- β-GaTe: PBE+D3(BJ) density 5.464 g/cc, mean distance to the closest neighbouring atom 2.560 Å, lattice parameter along the a axis 4.075 Å, c-axis length 16.68 Å, avg. NN distance at the Te site (3 neighbors) 2.680 Å [measured: a = 4.06, c = 16.96 Å (GaS type); GaTe (monoclinic, C2/m): density 5.44 g/cm³]